First-principles data

Crystal & Space group & Case & Theory & Remark & Result \\
\hline
orthorhombic (Pca2_1) HfO$_2$(001) ferroelectric capacitor with Ti-terminated TiN(111) electrodes at zero bias & - & 8 cation planes thick, rock-salt TiN strained to fit the film, abrupt single-domain model, polarization counted from cubic fluorite, with 1/2 O added and 1/2 H added for each outermost cation at its top interface, polarized away from the top interface & RPBE on r²SCAN+rVV10 geometries & not checked against measurements & electric field in the film perpendicular to the interfaces (positive in the polarisation direction) 0.8 MV/cm \\
solid C2H9B3Cl2N4 (SMILES CN(C)B1NB(Cl)NB(Cl)N1) & - & molecular crystal, space group P-1, 4 formula units per primitive cell & r²SCAN-D4//rev-vdW-DF2 & the same calculation in rev-vdW-DF2 missed its lab check on differences between like compounds; melting and decomposition are ignored; a very soft mode may overstate the entropy and pressure & decimal logarithm of the saturated vapour pressure in Pa at 25 °C 0.4; decimal logarithm of the saturated vapour pressure in Pa at 50 °C 1.6; decimal logarithm of the saturated vapour pressure in Pa at 100 °C 3.5; decimal logarithm of the saturated vapour pressure in Pa at 150 °C 4.9; sublimation temperature at 1 Torr vapor pressure 336 K \\
reaction MoO$_2$Br$_2$* → MoOBr$_2$* + O* on Si-terminated tetragonal MoSi$_2$(112) precovered with 4.0 N(CH$_3$)$_2$ per nm² & - & 1.24 nm² cell & harmonic transition-state theory on r²SCAN+rVV10//rev-vdW-DF2 & the same calculation in rev-vdW-DF2 missed its lab check on clean surfaces' barriers; the surface itself rearranges; any barrier to entering the layer is left out; may be too fast, as any rise to the separated fragments isn't counted & decadic logarithm of the reactive sticking coefficient at 300 °C in the absence of blocking by the layer 0.0 \\
amorphous In-Zn oxide (In:Zn = 2:1) & - & In atom (with a share of the trapped electrons; neighbours O at 2.17, 2.22, 2.22, 2.25 and 2.64 Å; nearest metal In at 2.83 Å; 5.46 Å from the defect) at interstitial H (charge -1; as a hydroxyl; nearest metals Zn at 2.4 Å, In at 2.6 Å, In at 2.7 Å, Zn at 2.8 Å and In at 2.9 Å) & LAK ΔSCF on r²SCAN geometries & not checked against measurements; a learned potential made the glass; it may ionize in a larger cell; metals trap two of the electrons, and in HSE06 such forms are almost never as stable as charge +1; includes a lasting rearrangement of the glass; without the cell's charged background, about 0.2 eV higher per unit of positive charge & E$_B$(In 3d) − ⟨E$_B$(In 3d, defect-free film)⟩ -0.48 eV \\
Ni at the Σ11(332)[1$\bar{1}$0] STGB in bcc Mo & - & substituting for Mo, 1.07 solute atoms per nm² & r2SCAN meta-GGA & - & shortest Ni-Mo contact 2.48 Å; Bader-analysis charge state of the nickel solute (negative = electrons gained) -0.68 e; extra boundary-normal displacement of the grains compared with the clean boundary (positive = expansion) -0.07 Å \\
Si vacancy with N in place of C beside it near the interface of nitrided SiO2 on the polar faces of 4H-SiC & - & 3.2 Å into the 4H-SiC from interface 1, the Si face, (0001), of 4H-SiC against nitrided SiO2 & HSE06 hybrid DFT & one site in one model; this method missed its lab check & C$\bar{1}$3 isotropic hyperfine constant (A$_{iso}$) on the maximum-spin atom, charge state -2 114.1 MHz \\
a-In–Ga–Zn–O with cation ratio In:Ga:Zn = 3:2:1 & - & Ga atom (with a share of the trapped electrons; neighbours O at 1.87, 1.90 and 2.02 Å; nearest metal Zn at 2.52 Å; 3.63 Å from the defect) at interstitial H (charge -1; as a hydroxyl; nearest metals Ga at 2.4 Å, In at 2.8 Å, Zn at 2.9 Å, Zn at 3.0 Å and Ga at 3.6 Å) & r2SCAN meta-GGA & a learned potential made the glass; it may ionize in a larger cell; metals trap two of the electrons, and in HSE06 such forms are almost never as stable as charge +1; includes a lasting rearrangement of the glass & increase in s-electron count within the atomic sphere relative to the same atom without the defect 0.14 \\
a-SiO$_2$ surface with an areal OH density of 4.1 × 10¹⁴ cm⁻² & - & reaction O-H* + O-Pd(hfac)* → (O)2Pd* + Hhfac (later ligand exchange; following O-H* + Pd(hfac)2 → O-Pd(hfac)* + Hhfac; the grafted Pd is bonded to one O and one OH of the surface), 1.45 nm² cell & HSE06-D3(BJ)//r²SCAN+rVV10 with a ωB97M-V cluster correction & r2SCAN+rVV10 missed its lab check on barriers; may be largely strain; one patch of a glass that a learned potential made & E$_{TS}$ − E$_{IS}$ (activation barrier from the start of the path) 1.46 eV; ΔE‡_rev (adsorbed products → TS) 0.11 eV \\
a-In–Ga–Zn–O with cation ratio In:Ga:Zn = 1:3:6 & - & Zn atom (bonded to 4 O; to 5 O without the defect; 2.47 Å from the defect) at an O vacancy holding one H (charge +1; as H on metal; the missing O was bonded to 3 In and 1 Zn; nearest metals In at 2.2 Å, In at 2.5 Å, Zn at 2.5 Å, In at 2.5 Å and In at 3.0 Å) & LAK on r²SCAN geometries & such values missed their lab check; a learned potential made the glass & nuclear quadrupole coupling constant C_Q of ⁶⁷Zn 21.4 MHz \\
RuO4 adsorbed on a free monolayer of h-BN & - & coverage 0.74 per nm², intact & ωB97M-V//r²SCAN+rVV10 & not checked against measurements & adsorption energy E$_{ads}$ (negative = exothermic) -0.34 eV \\
reaction Pt(MeCp)(CH3)3* + H* → Pt(CH3)3* + MeCpH* on Pt(111) & - & MeCpH: 1-methylcyclopentadiene & harmonic transition-state theory on r²SCAN+rVV10//rev-vdW-DF2 & the same calculation in rev-vdW-DF2 missed its lab check on barriers; only an estimate, as no saddle converged & log10 k$_{fwd}$ (s⁻¹ per site, unit coverages) at 200 °C 6.2; log10 k$_{fwd}$ (s⁻¹ per site, unit coverages) at 300 °C 7.4; log10 k$_{fwd}$ (s⁻¹ per site, unit coverages) at 400 °C 8.3; 300 °C reverse rate constant per site at unit coverages, log10(k/s⁻¹) -10.6 \\
BCl$_2$⁻ formation through loss of neutral NC$_4$H$_8$ in DEA to gaseous BCl$_2$(NC$_4$H$_8$) & - & ligand: pyrrolidino & B2GP-PLYP-D3(BJ)//ωB97X-D3(BJ) & not checked against measurements & thermochemical threshold E$_{th}$(0 K) 4.17 eV \\
Al(CH3CH(CH2)CH3)Cp adsorbed on Al/Ru-terminated RuAl(110) & - & - & RPBE//rev-vdW-DF2 & the same calculation in rev-vdW-DF2 missed its lab check; an adsorbate's ring lies on the surface, and has nearly left its metal; some starts fell apart, so it may be short-lived & formation energy, ΔE$_{form}$, using solid Al, CH$_4$ gas and H$_2$ gas as references 8.51 eV \\
rhombohedral perovskite LaAlO$_3$ & - & As diffusing interstitially, path: the lowest for long-range travel, charge -1 & HSE06 hybrid DFT & rough, as the host's stress is far from linear; depends on the cell's size; a rival form or path lies close; not checked against measurements & minimum eigenvalue of ΔP$_{ij}$ = P$_{ij}$(saddle) − ⟨P$_{ij}$(ground state)⟩, averaged over orientations, P being the elastic dipole tensor (positive for expansion) 0.5 eV; middle eigenvalue of ΔP = P$_{saddle}$ − ⟨P$_{ground}$ state⟩, with ⟨ ⟩ the average over orientations (positive for lattice expansion) 14.3 eV; ΔP$_{max}$, largest principal elastic dipole of the transition state after subtracting the orientation-averaged ground-state dipole (positive for dilatation of the crystal) 15.1 eV \\
gas-phase reaction NbF$_5$ + PH$_3$ → Nb(PH$_2$)F$_4$ + HF & - & - & PBE0-D3(BJ)//ωB97X-D3(BJ) & the same calculation in ωB97M-V missed its lab check on activation energies; the saddle lies below the separated products & singlet TS enthalpy relative to isolated reactants (T = 298 K) 104.3 kJ/mol \\
an O vacancy near the interface of Al2SiO5 on GaN(0001) & - & 2.5 Å into the amorphous Al2SiO5 from interface 2, the N face, (000-1), of GaN against Al2SiO5, at a site bonded to 1 Al + 1 Si & HSE06 hybrid DFT & one site in one model; a nearby site is lower; a lower state of another sort isn't counted; not converged with the cell's size; a lower structure may be missing; this method missed its lab check; includes rebonding & ΔQ between the relaxed geometries of charge states +2 and 0 10.5 amu^½ Å \\
near-interface Si dangling bond with three Si back-bonds at HfO$_2$/Si(001) & - & 0.7 Å into the Si from interface 2, the lower (001) face of Si against HfO2, total charge 0, reaction: Si• + H2S → Si-SH + H & HISS + transition-state theory with a kT/h prefactor & one path at one site in one model; a route with other bond changes is lower; the released atom ends up bonded, not free; not checked against measurements & decadic logarithm of the ZPVE-corrected rate constant of the reverse reaction in s⁻¹ at 125 °C 2.5; decadic logarithm of the ZPVE-corrected rate constant of the reverse reaction in s⁻¹ at 400 °C 7.0 \\
W-site Cd in free-standing 2H-WS$_2$ single layer & - & - & HSE06 hybrid DFT & the spin is unsure; such sites, shapes and spins missed their lab check & total spin magnetisation (q = 0) 2 μ_B; total spin magnetisation (q = -1) 1 μ_B \\
reaction (Cp)* → cyclo[CCHCHCHCH]* + H* on Sc/Si-terminated ScSi(010) (axes c < a < b) & - & - & harmonic transition-state theory on RPBE//rev-vdW-DF2 & - & log10 of the forward rate coefficient in s⁻¹ at 200 °C -4.1; log10 of the forward rate coefficient in s⁻¹ at 300 °C -1.2; log10 of the forward rate coefficient in s⁻¹ at 400 °C 0.8; 300 °C reverse rate constant per site at unit coverages, log10(k/s⁻¹) 2.2 \\
wurtzite ZnO & P63mc & Rh on Zn's site, charge 0, spin 3/2, about C3v symmetry, nucleus: O with 4 Zn at 1.96 to 1.98 Å, 5.01 Å from the atom with the most spin, mean of 6 alike & r²SCAN on HSE06 geometries & - & net spin within the atom's Voronoi cell 0.004 electrons \\
vacant O site near the interface of the Hf$_{0.5}$Zr$_{0.5}$O$_2$/SiO$_2$ stack on the (001) face of Si & - & 0.9 Å into the amorphous SiO2 from interface 2, the first interface of SiO2 with Hf0.5Zr0.5O2, at a site bonded to 1 Si + 1 Zr & r2SCAN meta-GGA & one site in one model; includes a wider rearrangement of the stack; the same calculation in HSE06 missed its lab check & effective correlation energy U for defect charge q = +1 -3.10 eV \\
single Al atom adsorbed on the Au(111) surface at a biaxial tensile strain of 1.5% & - & - & transition-state theory on RPBE with r²SCAN+rVV10's prefactor & not checked against measurements; the adatom is metastable, as it's lower once it enters or rearranges the surface; the prefactor is assumed, and may be tenfold off; only a scale, as the barrier is under 3 kT & exchange rate per path with a surface atom at 25 °C 1.3e+12 s⁻¹; exchange rate per path with a surface atom at 100 °C 1.7e+12 s⁻¹; exchange rate per path with a surface atom at 250 °C 2.3e+12 s⁻¹; exchange rate per path with a surface atom at 400 °C 2.8e+12 s⁻¹ \\
gaseous Fe(CO)4(PF3) & - & name: tetracarbonyl(trifluorophosphine)iron & G0W0@ωB97X-D3(BJ)//ωB97X-D3(BJ) & not checked against measurements & E$_B$ of occupied level 19 (numbered from the HOMO, degenerate levels grouped) 19.6 eV; E$_B$ of occupied level 20 (numbered from the HOMO, degenerate levels grouped) 20.3 eV; E$_B$ of occupied level 21 (numbered from the HOMO, degenerate levels grouped) 22.6 eV; E$_B$ of occupied level 22 (numbered from the HOMO, degenerate levels grouped) 35.1 eV; E$_B$ of occupied level 23 (numbered from the HOMO, degenerate levels grouped) 38.3 eV; E$_B$ of occupied level 24 (numbered from the HOMO, degenerate levels grouped) 39.8 eV \\
ZnInGaO$_4$ & R3m, #160 & Co at the Zn position, ordered model, neutral, 3 unpaired electrons, 1e20 defects/cm³, averaged over directions & PBEsol (partly with r²SCAN force constants) + T-matrix and Boltzmann transport & the same calculation in r2SCAN missed its lab check; leaves out scattering by the defect's spin or reorientation; the real, disordered material conducts heat much less well; sensitive to a small gap between the defect's levels & κ$_{lat}$(200 K) 39.1 W m⁻¹ K⁻¹; κ$_{lat}$(400 K) 15.7 W m⁻¹ K⁻¹; κ$_{lat}$(600 K) 9.88 W m⁻¹ K⁻¹ \\